Task: estimate the r2SCAN+rVV10 result for trisilylamine adsorbed on bare Co(0001) (undissociated, 1.19 molecules/nm²) (remark: at best metastable, as a reacted form is lower in r2SCAN+rVV10).
Answer: Bader charge on the adsorbate (net, positive for electron loss) -0.36 e, change in work function on adsorption (ΔΦ) -0.65 eV and magnitude of the net Hirshfeld spin moment on the adsorbate 0.23 Bohr magnetons

Q: What does rev-vdW-DF2 give for CH3CHCH on the Si-terminated IrSi(011) surface (axes b < a < c)?
A: The Bader charge on the adsorbate (net) is -1.27 e, the ΔΦ (after minus before adsorption) at one adsorbate per 1.57 nm² is -0.17 eV and the largest harmonic frequency of the adsorbed species is 3001 1/cm.

Task: estimate the r2SCAN+rVV10 result for EtOH adsorbed on Si0.5Ge0.5(100), with OH on each dimer's Si and H on its Ge, on alternate sides of the row (undissociated, 0.82 molecules/nm²) (remark: one random arrangement of the alloy).
Answer: Bader charge on the adsorbate (net, positive for electron loss) 0.01 e and vacuum level shift ΔE_vac due to adsorption -0.14 eV

Task: estimate the r2SCAN+rVV10 result for NH3 on Si(111) whose top Si atoms each carry one OH (undissociated, 0.87 molecules/nm²) (remark: an idealized termination).
Answer: Bader charge on the adsorbate (net, positive for electron loss) 0.08 e and vacuum level shift ΔE_vac due to adsorption -0.27 eV

Task: estimate the rev-vdW-DF2 result for CH2NC adsorbed on the Si-terminated NiSi2(111) surface.
Answer: Bader charge on the adsorbate (net) -1.35 e, ΔΦ (after minus before adsorption) at one adsorbate per 1.15 nm² -0.02 eV and largest harmonic frequency of the adsorbed species 3008 1/cm

Q: What does rev-vdW-DF2 give for C2H5 adsorbed on the Al-terminated RuAl(100) surface?
A: The Bader charge on the adsorbate (net) is -0.80 e, the ΔΦ (after minus before adsorption) at one adsorbate per 1.07 nm² is 0.29 eV and the largest harmonic frequency of the adsorbed species is 2955 1/cm.

Task: estimate the r2SCAN+rVV10 result for SiMe3Cl adsorbed on amorphous SiO2 with 4.1 OH per nm² (undissociated, 0.69 molecules/nm²) (remark: one small patch, and a learned potential made the glass; the surface is metastable, as it has a lower form).
Answer: Bader charge on the adsorbate (net, positive for electron loss) 0.06 e and vacuum level shift ΔE_vac due to adsorption -0.02 eV

Task: estimate the rev-vdW-DF2 result for AlH3(N(CH3)3) adsorbed on Al/Ni-terminated NiAl(110) precovered with 4.3 CO per nm² (surface cell area 0.94 nm²).
Answer: Bader charge on the adsorbate (net) 0.42 e, ΔΦ_ads -1.49 eV and largest harmonic frequency of the adsorbed species 3056 1/cm

Task: estimate the rev-vdW-DF2 result for MoCp2Cl adsorbed on Mo(110) (remark: some starts fell apart, so it may be short-lived).
Answer: Bader charge on the adsorbate (net) -2.60 e, ΔΦ (after minus before adsorption) at one adsorbate per 1.75 nm² -0.89 eV and largest harmonic frequency of the adsorbed species 3070 1/cm

Q: What does rev-vdW-DF2 give for HCOO on Ir(111) with 11.6 preadsorbed F atoms per nm² (surface cell area 1.03 nm²)?
A: The Bader charge on the adsorbate (net) is -0.24 e, the ΔΦ_ads is -0.65 eV and the largest harmonic frequency of the adsorbed species is 3036 1/cm.

Task: estimate the rev-vdW-DF2 result for adsorbed Hf(CH3)2 on Hf/N-terminated HfN(100).
Answer: Bader charge on the adsorbate (net) -0.26 e, ΔΦ (after minus before adsorption) at one adsorbate per 1.03 nm² -0.06 eV and largest harmonic frequency of the adsorbed species 3009 1/cm

Task: estimate the r2SCAN+rVV10 result for adsorption system of TiCl4 on hydroxylated ZrO2(-111) (monoclinic phase), 4.5 bridging OH nm^-2 (undissociated, 0.75 molecules/nm²) (remark: a bond of the surface opens).
Answer: Bader charge on the adsorbate (net, positive for electron loss) -0.31 e and vacuum level shift ΔE_vac due to adsorption 1.01 eV